Simulation summary

| Crystal | Case | Method | Remark | min. Al-Al bond distance [Å] | Maximum Al–Al bond length [Å] | Interatomic distance of the Al-C bond (substrate to adsorbate) [Å] |
|---|---|---|---|---|---|---|
| bare Al(111) | surface Al atom (bonded to 6 Al, and to C of the adsorbate; 0.7 Å above the adsorbate-free surface's top heavy atom) beside reacted GaMe3 (split into C2H6Ga (on Al) and CH3 (on Al)), coverage 0.91 per nm² | r2SCAN+rVV10 | other products may be lower | 2.85 | 2.91 | 2.00 |